Calculations on a film of Cu3Al(001) on PtSe2(0001) with r2SCAN+rVV10 yield a separation work of 0.93 J m⁻², a minimum interfacial distance of 2.30 Å and a contact potential difference Φ(Cu3Al) − Φ(PtSe2) of -0.18 eV.
Calculations on Ti2N(110) covered by CuZn(110) with r2SCAN+rVV10 yield an ideal work of separation (W_sep) of 2.95 J m⁻², a work of adhesion (capped at twice the metal surface energy) of 2.95 J m⁻², a contact angle of 34 ° and an interlayer distance at the interface of 1.30 Å.
Calculations on zinc blende-structured BN(110) covered by Sb(0001) with r2SCAN+rVV10 (remark: this method failed its lab check) yield an ideal work of separation (W_sep) of 0.28 J m⁻² and a work of adhesion (capped at twice the metal surface energy) of 0.28 J m⁻².
Calculations on Al-terminated Ti2AlN(0001) covered by CoAl(110) with r2SCAN+rVV10 yield an ideal work of separation (W_sep) of 3.56 J m⁻², a work of adhesion (capped at twice the metal surface energy) of 3.56 J m⁻², a contact angle of 71 ° and an interlayer distance at the interface of 2.06 Å.